At the r²SCAN level, Co1 Ge1 Mg1 [P4/nmm] shows a volumetric mass density of 5.69 g cm⁻³, an energy relative to the most stable decomposition products of -1 meV per atom, a cohesive energy of 3.65 eV/atom and a density of states at the Fermi level of 0.41 per eV per atom.
At the r2SCAN+rVV10 level, stibnite-type BiSbSe₃ shows a volumetric mass density of 6.66 g cm⁻³, an energy relative to the most stable decomposition products of 10 meV per atom and a cohesive energy of 3.04 eV/atom.
According to r²SCAN, C1 Sn1 Ta1 Ti1 [P6₃mc] has a volumetric mass density of 9.87 g cm⁻³, an energy relative to the most stable decomposition products of 50 meV per atom, a cohesive energy of 6.49 eV/atom and a density of states at the Fermi level of 0.53 per eV per atom.
At the r2SCAN+rVV10 level, Pd1 Se2 Sn1 [Pmn2₁] shows a volumetric mass density of 7.32 g cm⁻³, an energy relative to the most stable decomposition products of 30 meV per atom, a cohesive energy of 3.76 eV/atom and a density of states at the Fermi level of 0.23 per eV per atom.
According to r2SCAN+rVV10, In1 La5 Te4 [I4/m] has a volumetric mass density of 6.41 g cm⁻³, an energy relative to the most stable decomposition products of 0 meV per atom, a cohesive energy of 4.99 eV/atom and a density of states at the Fermi level of 0.45 per eV per atom.
At the r2SCAN+rVV10 level, Cl1 F4 N1 O1 [I4cm] shows a volumetric mass density of 2.45 g cm⁻³, an energy relative to the most stable decomposition products of -35 meV per atom and a cohesive energy of 2.43 eV/atom.
According to r²SCAN, Re1 Tc2 Ti3 [P4/mmm] has a volumetric mass density of 9.81 g cm⁻³, an energy relative to the most stable decomposition products of 15 meV per atom, a cohesive energy of 6.18 eV/atom and a density of states at the Fermi level of 0.75 per eV per atom.
According to r²SCAN, K1 Li1 Te2 Zn1 [I4̄m2] has a volumetric mass density of 4.24 g cm⁻³, an energy relative to the most stable decomposition products of -11 meV per atom and a cohesive energy of 2.70 eV/atom.
At the r2SCAN+rVV10 level, Ge1 K2 Te4 Zn1 [I4̄2m] shows a volumetric mass density of 4.79 g cm⁻³, an energy relative to the most stable decomposition products of -14 meV per atom and a cohesive energy of 2.90 eV/atom.
At the r2SCAN+U level, Li2V2Si2O9 [Pbcn] shows a volumetric mass density of 3.48 g cm⁻³ and an energy relative to the most stable decomposition products of 28 meV per atom.
According to r²SCAN, Ag8 Na3 Rb1 [R3m] has a volumetric mass density of 6.44 g cm⁻³, an energy relative to the most stable decomposition products of 41 meV per atom, a cohesive energy of 2.26 eV/atom and a density of states at the Fermi level of 0.28 per eV per atom.
At the r²SCAN level, TiOF [P21/c] shows a volumetric mass density of 4.00 g cm⁻³, an energy relative to the most stable decomposition products of 11 meV per atom, a cohesive energy of 6.17 eV/atom and a density of states at the Fermi level of 0.33 per eV per atom. In experiments on TiOF (rutile, P42/mnm), the density is 4.22 g/cm³ (X-ray density, X-ray cell).
According to r2SCAN+rVV10, TiCu6Zn [C2/m] has a volumetric mass density of 8.47 g cm⁻³, an energy relative to the most stable decomposition products of 19 meV per atom, a cohesive energy of 4.00 eV/atom and a density of states at the Fermi level of 0.34 per eV per atom.
According to r²SCAN, wurtzite GaN [P63mc] has a volumetric mass density of 6.11 g cm⁻³, an energy relative to the most stable decomposition products of -646 meV per atom and a cohesive energy of 4.47 eV/atom. In the lab, it shows a density of 6.1 g/cm³ (298 K) and a cohesive energy of 4.48 eV per atom (printed per chemical bond, four bonds per atom pair).
According to r2SCAN+U, LaYTi2O6 [Pmc21] has a volumetric mass density of 5.73 g cm⁻³ and an energy relative to the most stable decomposition products of 12 meV per atom.
At the r2SCAN0 level, O28 Si7 Tc1 Y8 [Cm] shows a volumetric mass density of 4.20 g cm⁻³ and an energy relative to the most stable decomposition products of 62 meV per atom.
According to r2SCAN+rVV10, NaSbF4 [P21/c] has a volumetric mass density of 4.17 g cm⁻³, an energy relative to the most stable decomposition products of 0 meV per atom and a cohesive energy of 3.96 eV/atom. In experiments on NaSbF4 (P21/c), the density is 3.83 g/cm³.
According to r²SCAN, As1 Nb1 [I4₁md] has a volumetric mass density of 7.93 g cm⁻³, an energy relative to the most stable decomposition products of -109 meV per atom, a cohesive energy of 5.43 eV/atom and a density of states at the Fermi level of 0.06 per eV per atom. Experimentally, it has a density of 7.93 g/cm³ (tetragonal).
At the r²SCAN level, Cd1 Hg2 Mg1 Se4 [I4̄2m] shows a volumetric mass density of 6.22 g cm⁻³, an energy relative to the most stable decomposition products of 14 meV per atom and a cohesive energy of 2.40 eV/atom.
At the r²SCAN level, Er1 Ge1 Zn1 [P6₃/mmc] shows a volumetric mass density of 8.63 g cm⁻³, an energy relative to the most stable decomposition products of 49 meV per atom and a density of states at the Fermi level of 0.43 per eV per atom.
At the r²SCAN level, Ca1 O8 P2 Sr2 [R3̄m] shows a volumetric mass density of 4.18 g cm⁻³, an energy relative to the most stable decomposition products of 14 meV per atom and a cohesive energy of 5.85 eV/atom.
At the r2SCAN+rVV10 level, CaSbS2Br [C2/m] shows a volumetric mass density of 3.82 g cm⁻³, an energy relative to the most stable decomposition products of 8 meV per atom and a cohesive energy of 3.87 eV/atom.
According to r2SCAN+rVV10, In5 La1 [Cmmm] has a volumetric mass density of 7.53 g cm⁻³, an energy relative to the most stable decomposition products of 42 meV per atom, a cohesive energy of 3.28 eV/atom and a density of states at the Fermi level of 0.36 per eV per atom.
At the r²SCAN level, Bi8 Ni1 O28 Si7 [P1] shows a volumetric mass density of 6.57 g cm⁻³.
According to rev-vdW-DF2, Ge1 O4 Sn1 [Cmmm] has a volumetric mass density of 6.46 g cm⁻³ and an energy relative to the most stable decomposition products of 45 meV per atom.
According to r²SCAN, Ga2SnS [I-42d] has a volumetric mass density of 4.82 g cm⁻³, an energy relative to the most stable decomposition products of 113 meV per atom and a cohesive energy of 3.25 eV/atom.
At the r²SCAN level, Al6 Co1 Pb2 [P6̄2m] shows a volumetric mass density of 6.02 g cm⁻³, an energy relative to the most stable decomposition products of 230 meV per atom, a cohesive energy of 3.49 eV/atom and a density of states at the Fermi level of 0.38 per eV per atom.
At the r2SCAN+rVV10 level, antiperovskite Y₃SnC shows a volumetric mass density of 5.71 g cm⁻³, a cohesive energy of 5.65 eV/atom and a density of states at the Fermi level of 0.432 per eV per atom.
According to r²SCAN, LiSm2IrO6 [P21/c] has a volumetric mass density of 8.43 g cm⁻³ and an energy relative to the most stable decomposition products of -19 meV per atom.
At the r²SCAN level, Al2 Mo3 Nb3 [R32] shows a volumetric mass density of 7.94 g cm⁻³, an energy relative to the most stable decomposition products of 30 meV per atom, a cohesive energy of 5.66 eV/atom and a density of states at the Fermi level of 0.94 per eV per atom.
According to r²SCAN, N4 Nb1 Ti1 Zr1 [Amm2] has a volumetric mass density of 6.33 g cm⁻³, an energy relative to the most stable decomposition products of -8 meV per atom, a cohesive energy of 6.72 eV/atom and a density of states at the Fermi level of 0.18 per eV per atom.
At the r²SCAN level, Cu1 Hf4 Ru1 [F4̄3m] shows a volumetric mass density of 12.82 g cm⁻³, an energy relative to the most stable decomposition products of 78 meV per atom, a cohesive energy of 6.23 eV/atom and a density of states at the Fermi level of 0.91 per eV per atom.